First-principles data

| compound | symmetry | system | theory | remark | result |
|---|---|---|---|---|---|
| Cs2RbKCd4P4 | C2/m | - | DFT (r2SCAN) | - | volume 31 Å3/atom |
| Mg$_2$PtGaO$_6$ | #146 | - | BEEF-vdW | - | electronic density of states near the Fermi level (within about 0.4 eV) 0.451 states/eV per atom |
| V$_7$Ru | #139 | - | HSE12 | - | calculated band gap 0.0 eV |
| HfNiGe | #216 | - | hybrid DFT (HSE06) | - | calculated lowest direct bandgap 1.704 eV; directional harmonic mean hole mass ⟨1/m$_h$*⟩⁻¹ 0.431 m_0 |
| RuCuO$_4$ | #14 | (010) surface, 8.7 Å thick | hybrid DFT (HSE06) | doubtful: it includes the strain energy of another functional's geometry | surface formation energy 0.4 J/m^2 |
| AuAg | #51 | (001) surface, 10.0 Å thick | MACE-MPA-0 (machine-learned potential) | - | surface formation energy 0.6 J/m^2 |
| CaIr$_2$O$_6$ | #162 | (10-11) surface, 6.6 Å thick | r²SCAN+D3(BJ)-ATM | - | largest on-site spin moment 0.875 μB |
| CaYS$_2$ | #123 | (110) surface, 8.3 Å thick | DFT (r2SCAN) | - | avg. NN distance r$_{NN}$ 2.741 Å; z$_{max}$ − z$_{min}$ of the slab's atomic positions 5.785 Å; minimum interatomic distance 2.607 Å |
| delta-WN | P-6m2 | B substituting for N, 3.7% B | DFT (r2SCAN) | - | electronic density of states near the Fermi level (within about 0.4 eV) 0.468 states/eV per atom |
| TiVN | P21/c | (100) surface, 10.0 Å film | MS-B86bl | - | calculated band gap 0.0 eV |
| ordered Hf$_{1.5}$Zr$_{0.5}$Al | #164 | - | DFT-PBEsol | - | polycrystalline longitudinal sound velocity 4.541 km s⁻¹; transverse elastic wave velocity in the polycrystal 2.534 km s⁻¹; elastic Debye temperature θ$_D$ 312.3 K |
| B20 PtAl | #198 | point defect Mn$_{\mathrm{Pt}}$, x_Mn = 12.5% | DFT (r2SCAN) | - | electronic density of states near the Fermi level (within about 0.4 eV) 0.215 states/eV per atom; spin polarization P close to the Fermi level -40.22 %; net spin magnetisation per cell 3.865 μB; largest on-site spin moment 3.889 μB |
| Hf$_3$VC$_2$As$_2$ | #156 | point defect Va$_{\mathrm{Hf}}$[0] (site 3 of 3), relative to the pure elements, supercell of 32 atoms | r²SCAN+SOC | doubtful: it includes the strain energy of another functional's geometry | formation energy 5.0 eV |
| ordered HfSe$_{1.5}$Te$_{0.5}$ | #156 | point defect Te$_{\mathrm{Se}}$[0] (site 6 of 6), 36-atom host supercell | r²SCAN+D3(BJ) | - | average nearest-neighbor outward relaxation at the defect site 0.079 Å; maximum atomic displacement in the host lattice 0.093 Å |
| ordered K$_{0.2}$Na$_{0.8}$I | #139 | - | DFT (r2SCAN) | - | calculated lowest direct bandgap 4.329 eV |
| HfZrAl | P63/mmc | - | rev-vdW-DF2 | - | ΔH$_f$ -0.3 eV atom⁻¹ |
| Al2TeSeS3 | Cm | - | DFT (LDA) | doubtful: it includes the strain energy of another functional's geometry | energy of mixing ΔE$_{mix}$ (reference states: Al$_2$Te$_2$S$_3$ and Al$_2$Se$_2$S$_3$, both in space group C2/m) -3.145 meV/atom |
| Na$_2$Fe$_2$OSe$_2$ | #139 | (100) surface, 6.0 Å thick | hybrid DFT (HSE06) | doubtful: it includes the strain energy of another functional's geometry | surface formation energy 0.8 J/m^2 |
| ScGeTe | - | (100) film, about 10 Å thick (on the ordered crystal's own axes) | DFT-PBEsol | doubtful | electronic density of states near the Fermi level (within about 0.2 eV) 0.510 states/eV per atom |
| NbSnS$_2$Se$_2$ | #12 | isolated sheet, 2-layer slab | SCAN+rVV10 | - | WF 5.6 eV |
| 1T-SiTe$_2$ | #164 | point defect Cu$_{\mathrm{Si}}$, site fraction 1/9 | rev-vdW-DF2 | - | electronic density of states near the Fermi level (within about 0.4 eV) 0.449 states/eV per atom |
| Ni2CuSb | Fm-3m | neutral Cu vacancy, 32-atom cell | PBEsol+DMFT | - | largest long-lived d-shell local moment in the paramagnetic state 0.058 μB; largest instantaneous d-electron local moment 0.928 μB |
| Pt5Sn | C2/m | (100) surface, 4.2 Å film | DFT-PBEsol | - | WF 5.2 eV |
| SrRuGa | - | (101) film, about 8 Å thick (on the ordered crystal's own axes), with Ge for the outermost Ga | DFT-PBEsol | - | WF 3.7 eV |
| CaLaCo4 | F-43m | neutral Co-on-Ca antisite, 24-atom cell | DFT-PBEsol | - | electronic density of states near the Fermi level (within about 0.4 eV) 1.401 states/eV per atom; spin polarization P close to the Fermi level -62.84 %; net spin magnetisation per cell 17.63 μB; largest on-site spin moment 1.770 μB |
| Ag$_2$TeI$_4$ | #87 | (100) surface, 12.0 Å thick | hybrid DFT (HSE06) | - | calculated band gap 1.9 eV |
| SrNiSi$_2$ | - | (11-20)-oriented slab, thickness ≈ 10 Å, indices referred to the ordered cell, Ir substituted for the outermost Ni | HSEsol | - | WF 3.5 eV |
| ReW$_2$Ni$_{12}$ | #87 | - | DFT (r2SCAN) | - | electronic density of states near the Fermi level (within about 0.4 eV) 0.937 states/eV per atom; energy of mixing ΔE$_{mix}$ (reference states: ReNi$_4$ and WNi$_4$, both in space group I4/m) -2.287 meV/atom |
| CsZnAs | #187 | (11-20) surface, 6.3 Å thick | DFT (r2SCAN) | - | electron affinity χ 2.2 eV |
| ordered Sn$_{0.25}$Ge$_{0.75}$Se$_{0.25}$Te$_{0.75}$ | #6 | point defect Ag$_{\mathrm{Sn}}$, site fraction 1/4 | DFT (r2SCAN) | - | length of lattice vector a 7.231 Å; cell length b 4.150 Å; cell length c 7.848 Å; doped-site bond distance d$_{avg}$, averaged over the 6 nearest neighbours 3.086 Å; atomic volume change ΔΩ/Ω$_0$ -2.119 % |
| WRu$_2$Zn | #225 | point defect v$_{\mathrm{W}}$[0], relative to the pure elements, supercell of 32 atoms | hybrid DFT (HSE06) | doubtful: it includes the strain energy of another functional's geometry | formation energy 5.0 eV |
| CaYCu2Ga4 | Amm2 | - | DFT-PBEsol | - | volume 17 Å3/atom |